Calculated properties

* PrNiO₃ (praseodymium nickel oxide) (R3̄c): HSE12s (remark: doubtful: the run may have ended in a false, metastable or unconverged electronic or spin state) largest single-site spin moment (m_max) 1.522 Bohr magnetons
* CsClF₆ (R3̄), (0001) biaxial strain, ε = +1.6%: GGA-PBEsol atomic volume 18 Å^3/atom
* MnPtCu₂ intermetallic (I4/mmm): PET-OMat-S (machine-learned potential) stiffness matrix element C44 84.37 GPa, Voigt-Reuss-Hill Poisson ratio ν_VRH 0.318, speed of sound (longitudinal, polycrystalline) 4.420 km s⁻¹, aggregate shear-wave velocity V_S 2.283 km s⁻¹, elastic Debye temperature θ_D 320.5 K
* ordered Mg₀.₅Cd₀.₂₅Zn₀.₂₅Se (R3m): SevenNet-l3i5 (machine-learned potential) bulk elastic modulus 46 GPa
* Cd₃S₂Se (R3m): GGA-PBEsol (remark: without LO-TO splitting) highest Γ-point phonon frequency 289 cm⁻¹
* TiW₃ intermetallic (C2/m): GGA-PBEsol atomic volume 16 Å^3/atom
* HfRh2Cu (P4/mmm): DFT-LDA elastic Debye temperature θ_D 377.4 K
* Ti₆Al₃CN₂ (C2/m): HSE atomic volume 13 Å^3/atom
* GeO₂ (germanium dioxide) (Ima2), +2% [100] uniaxial strain, lateral dimensions fixed: GGA-PBEsol E(ε) − E(0) 2.564 meV per atom, uniaxial stress σ (positive in tension) 2.162 GPa
* NaScCdCl₆ (sodium scandium cadmium chloride) (P3): GGA-PBEsol hole conductivity effective mass (directional harmonic mean) 1.927 m_e
* TiIrCu₂ intermetallic (P4/nmm): r²SCAN N(E) within ~0.2 eV of E_F 0.575 states/eV per atom
* SnGe5 (Imm2): SevenNet-0 (machine-learned potential) atomic volume 26 Å^3/atom
* BeCdSn₂Sb₃As (Cm): HSE atomic volume 29 Å^3/atom
* Pb2ScNbO6 (P4/mmm): LDA+SOC (remark: doubtful) hole conductivity effective mass (directional harmonic mean) 0.436 m_e
* BaMgPd2Zn2 (P-3m1), +1% biaxial strain in the (11-20) plane: GAM lowest zone-center optical phonon frequency (negative if imaginary) 33.96 cm⁻¹
* BC8 germanium: HSE calculated band gap E_g 0.0 eV
* KLiZnSe₂ (potassium lithium zinc selenide) (I4̄m2): GGA-PBEsol stiffness matrix element C13 14.36 GPa, stiffness matrix element C33 48.76 GPa, stiffness matrix element C44 9.55 GPa, Voigt-Reuss-Hill Poisson ratio ν_VRH 0.271, speed of sound (longitudinal, polycrystalline) 3.570 km s⁻¹, aggregate shear-wave velocity V_S 2.000 km s⁻¹
* Ti₄RhPd intermetallic (P4/mmm), (001) biaxial strain, ε = -3%: r²SCAN strain perpendicular to the (001) plane 5.287 %
* CsAuF₆ (cesium hexafluoroaurate) (R3̄), (101̄0) biaxial strain, ε = -1%: GAM relative permittivity ε_r (electronic contribution, averaged over directions) 2.564, mean long-wavelength refractive index 1.601
* Ga₂AlN₃ (gallium aluminum nitride) (I4̄m2), (110) biaxial strain, ε = -1.5%: HSE06+BSE refractive index at 589 nm including excitonic effects 2.348
* Zn6Te5S (Cm): DFT-LDA calculated E_g (direct) 0.940 eV
* SnSi₂CGe₂ (Imm2): rev-vdW-DF2 N(E) within ~0.2 eV of E_F 0.215 states/eV per atom
* Fe₃PbSn₂ intermetallic (P6/mmm): MACE-MPA-0 (machine-learned potential) (remark: not the ground state) atomic volume 18 Å^3/atom
* Ag₄SnSb (silver tin antimonide) (P4/mmm), (110) biaxial strain, ε = +1.5%: r²SCAN lowest zone-center optical phonon frequency (negative if imaginary) 34.95 cm⁻¹